Q: What does transition-state theory on HSE06-D3(BJ)//r2SCAN+rVV10 give for the reaction SiH2Cl2(g) → SiHCl2* + H* (dissociative adsorption) at the two atoms of one dimer (bare Ge and bare Ge) on clean, fully strained Si0.5Ge0.5(001)-2×1, lattice-matched in plane to Si (strain −2.0%) (in-plane supercell area 2.36 nm²) (remark: r2SCAN+rVV10 missed its lab check on barriers; one random arrangement of the alloy)?
A: The log10(rate/s⁻¹) per free site from the gas at 1 Torr, 400 °C is 0.3, the log10(rate/s⁻¹) per free site from the gas at 1 Torr, 600 °C is 0.6, the log10(rate/s⁻¹) per free site from the gas at 1 Torr, 800 °C is 0.8, the log10(rate/s⁻¹) per free site from the gas at 1 Torr, 1000 °C is 1.0, the log10 k_ads→TS (k in s⁻¹) at 400 °C is 7.5 and the log10 k_ads→TS (k in s⁻¹) at 600 °C is 8.5.

Task: estimate the transition-state theory on r2SCAN+rVV10 result for the reaction B(CH3)3(g) → B(CH3)2* + CH3* (dissociative adsorption) at the two atoms of one dimer (bare Si and bare Si) on otherwise H-covered Si(001)-2×1 (2.36 nm² cell) (remark: this method missed its lab check on barriers).
Answer: log10(r/s⁻¹) per free site from the gas at 1 Torr and 400 °C 2.0, log10(r/s⁻¹) per free site from the gas at 1 Torr and 600 °C 1.6, log10(r/s⁻¹) per free site from the gas at 1 Torr and 800 °C 1.3, log10(r/s⁻¹) per free site from the gas at 1 Torr and 1000 °C 1.2, log10 surface reaction rate constant (s⁻¹, from the adsorbed state, 400 °C) 11.5 and log10 surface reaction rate constant (s⁻¹, from the adsorbed state, 600 °C) 11.6

Q: What does transition-state theory on HSE06-D3(BJ)//r2SCAN+rVV10 give for the etch step (*O)3SiH + H2O(g) → (*O)3Si(OH) + H2(g) (H2O replacing H) on single-silanol-terminated (101) surface of α-cristobalite SiO2 with a hydroxyl density of 4.9 nm⁻² (A_cell = 1.63 nm²) (remark: r2SCAN+rVV10 missed its lab check on barriers)?
A: The log10(r/s⁻¹) for barrier crossing per vacant site from the gas at 1 Torr and 250 °C is -9.7, the log10(r/s⁻¹) for barrier crossing per vacant site from the gas at 1 Torr and 600 °C is -5.0, the log10 of the elementary-step rate constant in s⁻¹ from the adsorbed state at T = 25 °C is -18.6, the log10 of the elementary-step rate constant in s⁻¹ from the adsorbed state at T = 250 °C is -5.3 and the log10 of the elementary-step rate constant in s⁻¹ from the adsorbed state at T = 600 °C is 1.7.